FeGaMnMo in No. 216; MACE-MPA-0 (machine-learned potential); shear modulus (Hill average) 79.80 GPa; Young's modulus (Hill average) 210.9 GPa; elastic constant C11 250.5 GPa; elastic constant C12 170.0 GPa; elastic constant C44 125.8 GPa; Poisson's ratio (Hill average) 0.321
PSbSr3 in No. 59; PET-MAD-S 1.6+D3(BJ) (machine-learned potential); shear modulus (Hill average) 24.42 GPa; Young's modulus (Hill average) 60.28 GPa; highest zone-centre vibration of the computed cell 234.3 cm⁻¹; Poisson's ratio (Hill average) 0.234; longitudinal speed of sound in a polycrystal 4.142 km/s; transverse speed of sound in a polycrystal 2.440 km/s
Ga2GeSn3Y4 in No. 8; MACE-MPA-0 (machine-learned potential); shear modulus (Hill average) 32.51 GPa; Young's modulus (Hill average) 83.18 GPa; highest zone-centre vibration of the computed cell 184.2 cm⁻¹; energy of mixing from Y2GaGe2 and Y2GaSn2 in the Immm structure 15.01 meV/atom; Poisson's ratio (Hill average) 0.279; longitudinal speed of sound in a polycrystal 4.153 km/s
Br2Cl4CsLiTe in No. 5; SevenNet-l3i5+D3(BJ) (machine-learned potential); shear modulus (Hill average) 3.85 GPa; Young's modulus (Hill average) 10.46 GPa; highest zone-centre vibration of the computed cell 318.0 cm⁻¹; energy of mixing from CsLiTeCl6 and CsLiTeBr6 in the P312 structure -8.556 meV/atom; Poisson's ratio (Hill average) 0.357; longitudinal speed of sound in a polycrystal 2.367 km/s
AuInNi2 in No. 119; MACE-MPA-0 (machine-learned potential); shear modulus (Hill average) 33.17 GPa; Young's modulus (Hill average) 91.99 GPa; elastic constant C11 152.9 GPa; elastic constant C12 137.5 GPa; elastic constant C13 115.3 GPa; elastic constant C33 176.2 GPa
Ba3CaO6Sr2 in No. 5; MACE-MPA-0 (machine-learned potential); shear modulus (Hill average) 36.26 GPa; Young's modulus (Hill average) 92.31 GPa; highest zone-centre vibration of the computed cell 391.4 cm⁻¹; energy of mixing from Sr5CaO6 and Ba5CaO6 in the C2/m structure 16.66 meV/atom; Poisson's ratio (Hill average) 0.273; longitudinal speed of sound in a polycrystal 4.716 km/s
RuRh2Co in R-3m; MACE-MPA-0 (machine-learned potential); shear modulus (Hill average) 144.9 GPa; Young's modulus (Hill average) 368.9 GPa; elastic constant C11 500.8 GPa; elastic constant C12 180.9 GPa; elastic constant C13 143.5 GPa; elastic constant C33 503.2 GPa
Mn4NbTi in No. 164; MACE-MPA-0 (machine-learned potential); shear modulus (Hill average) 57.32 GPa; Young's modulus (Hill average) 155.5 GPa; elastic constant C11 273.6 GPa; elastic constant C12 157.4 GPa; elastic constant C13 127.0 GPa; elastic constant C33 260.3 GPa
In2MgO6Sn in No. 146; r2SCAN; shear modulus (Hill average) 77.19 GPa; Young's modulus (Hill average) 200.2 GPa; elastic constant C11 297.1 GPa; elastic constant C12 138.1 GPa; elastic constant C13 98.80 GPa; elastic constant C33 231.7 GPa
AgF6FrSn in No. 149; PBEsol; shear modulus (Hill average) 5.83 GPa; Young's modulus (Hill average) 16.02 GPa; elastic constant C11 35.85 GPa; elastic constant C12 27.31 GPa; elastic constant C13 14.26 GPa; elastic constant C33 22.22 GPa
AlGeNdSi in No. 156; MACE-MPA-0 (machine-learned potential); shear modulus (Hill average) 29.34 GPa; Young's modulus (Hill average) 77.71 GPa; highest zone-centre vibration of the computed cell 336.2 cm⁻¹; energy of mixing from NdAlSi2 and NdAlGe2 in the P-3m1 structure 8.614 meV/atom; Poisson's ratio (Hill average) 0.325; longitudinal speed of sound in a polycrystal 4.641 km/s
TiRh2Al in I4/mmm; PET-MAD-S 1.6 (machine-learned potential); shear modulus (Hill average) 66.37 GPa; Young's modulus (Hill average) 178.1 GPa; elastic constant C11 276.9 GPa; elastic constant C12 129.5 GPa; elastic constant C13 167.9 GPa; elastic constant C33 208.6 GPa
SrCoGe2O6 in C2/c; PET-OMat-S (machine-learned potential); shear modulus (Hill average) 44.93 GPa; Young's modulus (Hill average) 116.2 GPa; Poisson's ratio (Hill average) 0.293; longitudinal speed of sound in a polycrystal 5.575 km/s; transverse speed of sound in a polycrystal 3.018 km/s; elastic Debye temperature 425.9 K
Ba2Hf2ZrO8 in C2/m; MACE-MPA-0 (machine-learned potential); shear modulus (Hill average) 37.99 GPa; Young's modulus (Hill average) 101.0 GPa; highest zone-centre vibration of the computed cell 604.3 cm⁻¹; energy of mixing from Ba2Hf3O8 and Ba2Zr3O8 in the C2/m structure 2.069 meV/atom; Poisson's ratio (Hill average) 0.329; longitudinal speed of sound in a polycrystal 4.822 km/s
MgSn2Y in No. 139; MACE-MPA-0 (machine-learned potential); shear modulus (Hill average) 11.62 GPa; Young's modulus (Hill average) 32.29 GPa; elastic constant C11 54.79 GPa; elastic constant C12 46.78 GPa; elastic constant C13 39.47 GPa; elastic constant C33 78.72 GPa
BiCl6CsMn in No. 149; PBEsol; shear modulus (Hill average) 5.25 GPa; Young's modulus (Hill average) 14.10 GPa; elastic constant C11 28.18 GPa; elastic constant C12 16.49 GPa; elastic constant C13 10.65 GPa; elastic constant C33 14.75 GPa
AlIn2PSb2 in No. 119; PBEsol; shear modulus (Hill average) 26.62 GPa; Young's modulus (Hill average) 68.43 GPa; elastic constant C11 94.73 GPa; elastic constant C12 23.69 GPa; elastic constant C13 40.93 GPa
Ca3FeN3 in Cmcm; PET-OMat-S (machine-learned potential); shear modulus (Hill average) 46.55 GPa; Young's modulus (Hill average) 117.6 GPa; Poisson's ratio (Hill average) 0.263; longitudinal speed of sound in a polycrystal 6.561 km/s; transverse speed of sound in a polycrystal 3.722 km/s; elastic Debye temperature 495.3 K
RhSn2 in No. 225; MACE-MPA-0 (machine-learned potential); shear modulus (Hill average) 25.74 GPa; Young's modulus (Hill average) 70.20 GPa; elastic constant C11 121.1 GPa; elastic constant C12 68.19 GPa; elastic constant C44 25.29 GPa; Poisson's ratio (Hill average) 0.364
Co2Cu5Ni3Pt6 in No. 5; MACE-MPA-0 (machine-learned potential); shear modulus (Hill average) 70.20 GPa; Young's modulus (Hill average) 187.0 GPa; highest zone-centre vibration of the computed cell 234.4 cm⁻¹; Poisson's ratio (Hill average) 0.332; longitudinal speed of sound in a polycrystal 4.458 km/s; transverse speed of sound in a polycrystal 2.235 km/s
VPO5 (vanadyl phosphate) in No. 129; PBEsol; shear modulus (Hill average) 36.18 GPa; Young's modulus (Hill average) 89.31 GPa; elastic constant C11 231.9 GPa; elastic constant C12 83.51 GPa; elastic constant C13 22.68 GPa; elastic constant C33 28.91 GPa
CoIr2Zn in No. 160; MACE-MPA-0 (machine-learned potential); shear modulus (Hill average) 105.0 GPa; Young's modulus (Hill average) 276.4 GPa; elastic constant C11 437.0 GPa; elastic constant C12 185.4 GPa; elastic constant C13 157.9 GPa; elastic constant C33 386.4 GPa
BaCuGa2Pd in No. 129; PET-OMat-S (machine-learned potential); shear modulus (Hill average) 14.40 GPa; Young's modulus (Hill average) 39.10 GPa; elastic constant C11 77.01 GPa; elastic constant C12 29.92 GPa; elastic constant C13 41.21 GPa; elastic constant C33 46.00 GPa
OS3Si2 in No. 5; r2SCAN; shear modulus (Hill average) 26.30 GPa; Young's modulus (Hill average) 62.21 GPa; energy of mixing from SiS2 and SiO2 in the I-42d structure 72.55 meV/atom; Poisson's ratio (Hill average) 0.183; longitudinal speed of sound in a polycrystal 5.469 km/s; transverse speed of sound in a polycrystal 3.407 km/s
As3Na2Pb4Rb2Sb in No. 8; PBEsol; shear modulus (Hill average) 11.97 GPa; Young's modulus (Hill average) 30.56 GPa; highest zone-centre vibration of the computed cell 175.8 cm⁻¹; energy of mixing from RbNaPb2As2 and RbNaPb2Sb2 in the P3m1 structure 2.861 meV/atom; Poisson's ratio (Hill average) 0.276; longitudinal speed of sound in a polycrystal 2.550 km/s
CuInSn2 in No. 123; PET-OMat-S (machine-learned potential); shear modulus (Hill average) 14.07 GPa; Young's modulus (Hill average) 38.34 GPa; elastic constant C11 81.75 GPa; elastic constant C12 30.23 GPa; elastic constant C13 29.97 GPa; elastic constant C33 73.42 GPa
RhCo in I41/amd; r2SCAN (remark: doubtful); shear modulus (Hill average) 94.50 GPa; Young's modulus (Hill average) 248.3 GPa; elastic constant C11 297.7 GPa; elastic constant C12 217.7 GPa; elastic constant C13 166.4 GPa; elastic constant C33 309.0 GPa
As2Ga3InN2 in No. 156; PBEsol; shear modulus (Hill average) 38.09 GPa; Young's modulus (Hill average) 99.85 GPa; elastic constant C11 137.6 GPa; elastic constant C12 53.34 GPa; elastic constant C13 55.72 GPa; elastic constant C33 196.2 GPa
AgHgIn2Pd4Sc8 in No. 10; SevenNet-l3i5 (machine-learned potential); shear modulus (Hill average) 14.06 GPa; Young's modulus (Hill average) 39.91 GPa; highest zone-centre vibration of the computed cell 217.0 cm⁻¹; energy of mixing from Sc4Pd2AgIn and Sc4Pd2HgIn in the R-3m structure 2.747 meV/atom; Poisson's ratio (Hill average) 0.420; longitudinal speed of sound in a polycrystal 3.858 km/s
GaN (gallium nitride) in No. 187; rev-vdW-DF2; shear modulus (Hill average) 43.49 GPa; Young's modulus (Hill average) 112.1 GPa; elastic constant C11 395.2 GPa; elastic constant C12 211.6 GPa; elastic constant C13 19.90 GPa; elastic constant C33 30.18 GPa [experimental value: GaN (P63mc): shear modulus = 118 GPa, Young's modulus = 294 GPa]
Ba2S3Sr in No. 164; PET-MAD-S 1.6 (machine-learned potential); shear modulus (Hill average) 29.32 GPa; Young's modulus (Hill average) 72.95 GPa; elastic constant C11 83.59 GPa; elastic constant C12 25.82 GPa; elastic constant C13 32.42 GPa; elastic constant C33 78.91 GPa
Mg8RhAu3 in C2/m; PET-MAD-S 1.6 (machine-learned potential); shear modulus (Hill average) 26.46 GPa; Young's modulus (Hill average) 70.76 GPa; highest zone-centre vibration of the computed cell 337.5 cm⁻¹; energy of mixing from Mg2Rh and Mg2Au in the I4/mmm structure 8.546 meV/atom; Poisson's ratio (Hill average) 0.337; longitudinal speed of sound in a polycrystal 3.973 km/s